With r²SCAN+rVV10, we obtain for BaHgGeS$_4$ (Ama2) a conduction-band density-of-states effective mass of 0.56 m_e, a N$_C$ (300 K) of 1.1e+19 cm^-3, a spacing of the two lowest CBs of 0.63 eV, a hole effective mass of 0.94 m_e, a m$_h$* (DOS) of 1.2 m_e and a valence band effective density of states N$_v$ at room temperature of 3.4e+19 cm^-3.
With r²SCAN+U, we obtain for Ca$_3$Fe$_2$Ge$_3$O$_{12}$ garnet a conduction-band density-of-states effective mass of 4.4 m_e, a N$_C$ (300 K) of 2.3e+20 cm^-3, a spacing of the two lowest conduction bands in the spin channel of the CBM of 0.00 eV, a hole effective mass of 20 m_e, a m$_h$* (DOS) of 15 m_e and a valence band effective density of states N$_v$ at room temperature of 1.4e+21 cm^-3.
With r²SCAN+rVV10, we obtain for Ca$_2$SnBr$_6$ (P-31m) a conduction-band density-of-states effective mass of 1.8 m_e, a N$_C$ (300 K) of 6e+19 cm^-3, a spacing of the two lowest CBs of 0.44 eV, a hole effective mass of 1.2 m_e, a m$_h$* (DOS) of 1.2 m_e and a valence band effective density of states N$_v$ at room temperature of 3.2e+19 cm^-3.
With r2SCAN, we obtain for 1:2 ordered perovskite barium calcium niobate a conduction-band density-of-states effective mass of 1.1 m_e, a N$_C$ (300 K) of 2.9e+19 cm^-3, a spacing of the two lowest CBs of 0.08 eV, a hole effective mass of 2.5 m_e, a m$_h$* (DOS) of 6.8 m_e and a valence band effective density of states N$_v$ at room temperature of 4.4e+20 cm^-3.